DFT results

AlMe3 adsorbed on bare Cu(110), coverage 0.93 per nm², intact by r2SCAN+rVV10 (remark: this method missed its lab check; counts from the monomer, though the vapour can be largely dimers) -> adsorption energy (negative if bound) -1.88 eV
amorphous SiO2 with 4.1 OH/nm², (cyclopentadienyl)tris(dimethylamido)hafnium adsorbed on a full inhibitor layer of 1,2,4-triazole (bound by triazole + OH* → C2H2N3* + H2O; 3.4 per nm²), supercell area of 1.45 nm² by transition-state theory on rev-vdW-DF2//r2SCAN+rVV10 (remark: not checked against measurements; one patch of a glass that a learned potential made; the slab has a lower form; with estimated vibrations) -> Arrhenius activation energy of molecular desorption (250 °C) 0.67 eV, log10 of the rate constant of molecular desorption in s⁻¹ (150 °C) 11.1, log10 of the rate constant of molecular desorption in s⁻¹ (250 °C) 12.7
the aqueous cleavage of the Si-O bond of Si(OH)2F-OSi(OH)3 (a cluster model of SiO2) by acetic acid, 3 further explicit waters, etchant at 1 mol/L, associative path by LC-ωPBE-D3(BJ)/SMD//B3LYP-D4 (remark: this method missed its lab check) -> Gibbs energy barrier at 25 °C (largest rise from the reactants or any minimum reached first) 76.9 kJ/mol, log10 of the Eyring rate per bond in s⁻¹ (25 °C, 1 mol/L of etchant) -0.7
electron ionization of gaseous PdI with loss of a neutral iodine atom to leave Pd⁺ + 2e⁻ by PBE0-D3(BJ)//ωB97X-D3(BJ) (remark: not checked against measurements; includes a large, rough spin-orbit shift) -> thermochemical threshold energy at 0 K 10.48 eV
one Sr atom on free-standing graphene with a four-atom hole (one C and its three neighbours) whose 6 rim atoms each carry one H by r2SCAN+rVV10 (remark: this method missed its lab check) -> binding energy (at its deepest site, against the free atom, positive if bound) 2.55 eV, energy relative to the free atom (at the transition state for passing through) -1.64 eV, energy relative to bulk Sr (at its deepest site) -0.58 eV, energy relative to bulk Sr (at the transition state for passing through) 0.33 eV, energy relative to an adatom on the pristine sheet (at its deepest site) -1.30 eV, energy relative to an adatom on the pristine sheet (at the transition state for passing through) -0.39 eV
O vacancy near an interface of the HfO2/SiO2/Si(001) stack, 2.2 Å into the amorphous SiO2 from interface 1, the upper (001) face of Si against SiO2, at a site bonded to 2 Si, Fermi level at the VBM of Si, against O2 molecules by HISS (remark: one site in one model; not checked against measurements) -> formation energy (charge 0) 5.90 eV
rock-salt magnesium monoxide, Li at an interstitial site (Li_i), charge state +1 by DFT-PBEsol -> distance from Li to O (the 4 nearest O) 1.78 Å, stretching force constant between Li and O (the 4 nearest O) 5.4 eV/Å², distance from Li to Mg (the 4 nearest Mg) 2.07 Å, stretching force constant between Li and Mg (the 4 nearest Mg) 5.7 eV/Å²
gaseous ZnMe(CH2SiMe3), name: methyl(trimethylsilylmethyl)zinc by ωB97M-V//ωB97X-D3(BJ) (remark: not checked against measurements) -> adiabatic ionization energy 8.43 eV
wurtzite AlN with Zn on 8.33% of the cation sites and Si on 8.33% of the cation sites, (0001) film at +2% biaxial strain, one quasi-random Al40Zn4Si4N48 cell, single domain by DFT-r2SCAN (remark: the same calculation in r2SCAN+rVV10 missed its lab check) -> piezoelectric constant d33,f of a clamped film (along its normal) 5.35 pm/V
parallel bilayer of H-MoTe2 in AbA AbA stacking, biaxially strained by -4%, stacking written from the bottom layer up, anion sites capitalized by r2SCAN+rVV10 (remark: not checked against measurements) -> energy relative to AbA BcB stacking 70.34 meV per unit cell, interlayer spacing between the facing atomic planes 4.264 Å
ZnO:H (P6_3mc, N_H = 8.8×10²⁰ cm⁻³, substitutional on 2.08% of the O sublattice), ordered neutral dopants, r2SCAN lattice parameters of the pristine host, site symmetry 3m, spin-orbit coupling neglected by HSE06 on r2SCAN geometries (remark: not checked against measurements) -> computed band gap of the undoped host 2.513 eV
wurtzite GaN with 4.17% Ca and 4.17% Hf on the cation sublattice, relaxed lattice parameters and positions (zero stress), one Ga44Ca2Hf2N48 SQS, no configurational averaging by DFT-HSE06 (remark: not checked against measurements) -> lattice constant a 3.227 Å, lattice constant c 5.208 Å
IGZO (R3m), In-site Ti (Ti_In), ordered host, defect charge +1, defect density 1E20/cm³, carrier scattering of phonons omitted, direction-averaged by HSE06 (partly with r2SCAN force constants) + T-matrix and Boltzmann transport (remark: the same calculation in r2SCAN missed its lab check on dopants that give free carriers; the defect's scattering is probably a little low; the change in the bonds probably reaches beyond the atoms calculated; the real, disordered material conducts heat much less well) -> lattice thermal conductivity at 300 K (free paths limited by boundaries to 20 nm) 5.35 W/(m K), lattice thermal conductivity at 300 K (free paths limited by boundaries to 100 nm) 9.32 W/(m K), lattice thermal conductivity at 300 K (free paths limited by boundaries to 1000 nm) 15.7 W/(m K)
elemental rhodium (Fm-3m), free-standing 1.06 nm diameter [111] nanowire, 42 atoms per period by PBEsol on rescaled r2SCAN geometries (remark: this method missed its lab check on elements' work functions) -> work function 4.73 eV
cubic yttrium sesquioxide (Ia-3), O vacancy (V_O), charge 0, atom: Y with 5 O at 2.22 to 2.35 Å, 2.3 Å from the defect by PBEsol ΔSCF on r2SCAN geometries (remark: such values missed their lab check, which had only other elements) -> core-level Y 3d binding-energy shift (relative to the same site in the perfect crystal) -0.53 eV, core-level Y 3d binding-energy shift (relative to the mean over Y's sites in the perfect crystal) -0.55 eV
SiHFBrI → SiHFBr + I (gas phase) by PBE0-D3(BJ)//ωB97X-D3(BJ) (remark: not checked against measurements) -> bond dissociation energy at 0 K 3.18 eV
isolated Cu adatom on Ta(110) with 25% Si in the top layer by DFT-PBEsol (remark: not checked against measurements; the added element's arrangement is assumed) -> hopping diffusion barrier in the easiest direction 0.690 eV, barrier for exchange with a surface atom 0.672 eV
amorphous Al2O3 surface at a coverage of 7.2 F atoms per nm², C atom (bonded to H, O and 2 C) of intact adsorbed iPrOH, at a coverage of 0.90/nm² by HSE06 ΔSCF on r2SCAN+rVV10 geometries (remark: not checked against measurements; one small patch, and a learned potential made the glass; the surface is metastable, as it has a lower form) -> core-level C 1s binding-energy shift (relative to C bonded to H, O and 2 C in gaseous iPrOH) 1.25 eV
rutile TiO2 with 2 Ge for Ti in 8 formula units, one quasi-random cell, stress-free, space group Cm by r2SCAN+rVV10 (remark: not checked against measurements) -> mean bond length of Ti 1.950 Å, shortest bond of Ti 1.918 Å, effective coordination number of Ti 6, largest displacement of Ti from its ideal site 0.05 Å, mean bond length of Ge 1.903 Å, shortest bond of Ge 1.878 Å
adlayer of acac on Ni-terminated δ-Ni2Si(100) (axes b < a < c), 1.05 nm² cell, acac: acetylacetonate by optB88-vdW//rev-vdW-DF2 (remark: not checked against measurements) -> mean formation energy per adsorbate (1.0 per nm², against CH4(g), H2O(g) and H2(g)) 3.93 eV, mean formation energy per adsorbate (1.9 per nm², against CH4(g), H2O(g) and H2(g)) 3.82 eV, mean formation energy per adsorbate (2.9 per nm², against CH4(g), H2O(g) and H2(g)) 4.00 eV, mean formation energy per adsorbate (3.8 per nm², against CH4(g), H2O(g) and H2(g)) 4.26 eV
electron-induced ion-pair dissociation of gaseous Cr(CO)4 into CO⁺ and Cr(CO)3⁻ by B2GP-PLYP-D3(BJ)//ωB97X-D3(BJ) (remark: not checked against measurements; the double hybrid and the other functionals disagree; a ground state's spin is unsure) -> thermochemical threshold energy at 0 K 15.65 eV
ferromagnetic Co(0001) with one Co atom at a depth of 4.0 Å replaced by Ti by rev-vdW-DF2 (remark: this method missed its lab check on pure metals) -> substitution energy (Ti taken from solid Ti, Co returned to ferromagnetic solid Co) -0.65 eV
CH3C(CH2)CH2(a) → CH3C(CH)CH2(a) + H(a) on the W(110) facet by optB88-vdW//rev-vdW-DF2 (remark: the same calculation in rev-vdW-DF2 missed its lab check) -> activation barrier from the adsorbed reactant 0.42 eV
Si self-diffusion along the Σ5 (310)[001] symmetric tilt grain boundary in diamond-cubic Si, q = 0 by DFT-PBEsol (remark: not checked against measurements; a lower path may exist) -> migration barrier of the Si vacancy (along [1-30]) 1.41 eV, migration barrier of the Si self-interstitial (along [001]) 0.64 eV, migration barrier of the Si self-interstitial (along [1-30]) 0.34 eV
gaseous FeRu2(CO)12, from the crystal with space group Aea2, 4 formula units per primitive cell by r2SCAN on an unrelaxed geometry taken from a crystal -> energy of the S = 1 state relative to the S = 0 state 169 kJ/mol, energy of the S = 2 state relative to the S = 0 state 423 kJ/mol, energy of the S = 3 state relative to the S = 0 state 754 kJ/mol, energy of the S = 4 state relative to the S = 0 state 1098 kJ/mol, energy of the S = 5 state relative to the S = 0 state 1463 kJ/mol
O3≡Si• dangling bond near the SiO2/Si0.75Ge0.25(001) interface, with the Si0.75Ge0.25 pseudomorphically strained to Si, 3.6 Å into the amorphous SiO2 from interface 2, total charge 0, reaction: Si-H + HF → Si-F + H2 by r2SCAN+rVV10 (remark: one path at one site in one model; the products have a lower arrangement; not checked against measurements) -> reverse barrier 2.56 eV, reaction energy (final less initial state) -0.96 eV
polar orthorhombic (space group No. 29, Pca2_1) Hf0.5Zr0.5O2 containing Nb on 12.5% of cation sites and compensating cation-site vacancies on 3.12% of cation sites, zero stress, single Zr14Hf13Nb4O64 SQS, single domain, axis 1 ∥ long axis, axis 3 ∥ P (fluorite reference) by DFT-r2SCAN (remark: not checked against measurements) -> piezoelectric constant e33 -1.74 C/m², piezoelectric constant e31 -3.17 C/m², piezoelectric constant e32 -2.40 C/m², piezoelectric constant e15 -0.43 C/m², piezoelectric constant e24 0.49 C/m²
fragmentation pathway [SiClBr2]⁺ → SiClBr + [Br]⁺ (gas phase) by ωB97M-V//ωB97X-D3(BJ) (remark: not checked against measurements) -> dissociation energy at 0 K 6.07 eV
Ga(C4H5NO4)(H2O)3⁺ (aq), octahedral, singlet, ligand bound by 1 amine N and 2 carboxyl O; ligand, in any protonation state: L-aspartate by ωB97M-V/SMD//B3LYP-D4 with no outer waters -> intrinsic atomic orbital charge on Ga 1.33 e, intrinsic atomic orbital charge on the L-aspartate ligand -1.05 e, mean intrinsic atomic orbital charge per water ligand 0.24 e, intrinsic atomic orbital charge on the most positive H 0.451 e
monoclinic hafnium(IV) oxide (P21/c), O-site N (N_O), at the O site with 3 Hf neighbors (average distance 2.08 Å), spin moment 1 μB in the +4 charge state and 0 μB in the +3 charge state, with the +3 charge state in a metastable structure by DD-r2SCAN (remark: it has rearranged away from the named sites; one charge is never the lowest (negative U)) -> mass-weighted displacement ΔQ between the charge states (+4/+3) 3.46 amu^½ Å, largest displacement of an atom between the charge states (+4/+3) 0.32 Å
Ca-doped, O-deficient tetragonal Hf0.5Zr0.5O2 (P42/nmc) with Ca on 3.12% of cation sites and compensating vacancies on 1.56% of O sites, in-plane lattice fixed to the polar phase's (001) plane at 0% biaxial strain, most stable orientation of this phase, one Zr16Hf15CaO63 special quasirandom structure by r2SCAN+rVV10 -> mean Bader charge of Ca 1.58 e, mean Bader charge of Hf 2.73 e, mean Bader charge of Zr 2.69 e, mean Bader charge of O -1.36 e
aqueous cleavage of the B-N bond of B(OH)2-NHBH2 (a cluster model of boron nitride) by F⁻, extra explicit waters: 3, etchant: 1 M, mechanism: associative by PBE0-D3(BJ)/SMD//B3LYP-D4 (remark: this method missed its lab check) -> Gibbs energy barrier at 25 °C (largest rise from the reactants or any minimum reached first) 112.6 kJ/mol, log10 of the Eyring rate per bond in s⁻¹ (25 °C, 1 mol/L of etchant) -6.9